crystal  space group  functional  remark  result
Y(0001)/single-layer phosphorene junction  -  r²SCAN+rVV10  the sheet didn't stay whole  ideal work of separation (unrelaxed) 3.88 J m-2; interlayer distance 2.09 angstrom; work function Φ of the contact 3.35 eV; VL shift on addition of the two-dimensional layer 1.17 eV
Ag/Ga2AsSb(110) Schottky junction  -  DFT-r2SCAN  -  interface energy E_int 0.673 J m-2
LaGaBi2  P6/mmm  r²SCAN+rVV10  -  formation energy -0.69 eV/atom
cubic LiBr(100)/cubic Ge(100) interface, coincidence cell 3  -  r²SCAN+rVV10  -  work per unit area to separate the interface into two free surfaces 0.374 J m-2; minimum interfacial distance 2.63 angstrom; interface dipole barrier -0.789 eV
Mg(0001) on Hf-ended SrHfO3(010) (orthorhombic perovskite structure)  -  r²SCAN+rVV10  this method failed a lab check: a work of adhesion's change between two substrates  reversible work per unit area to separate the interface into two free surfaces 0.840 J m-2; work of adhesion Wad (at most 2γ_metal) 0.836 J m-2; Young's contact angle 74.9 degrees
orthorhombic CuTe(001)/chalcopyrite CaGeN2(100) interface, coincidence cell 2  -  r²SCAN+rVV10  -  minimum interfacial distance 2.09 angstrom; interface dipole barrier 0.331 eV
Fm-3m SrO(100) on Pnma SrCO3(101)  -  r²SCAN+rVV10  -  work per unit area to separate the interface into two free surfaces 0.689 J m-2; minimum interfacial distance 2.44 angstrom; interface dipole barrier -0.479 eV
P-6m2 WN(10-10) on P42/mnm TiO2(100)  -  r²SCAN+rVV10  -  minimum interfacial distance 2.06 angstrom; interface dipole barrier -0.324 eV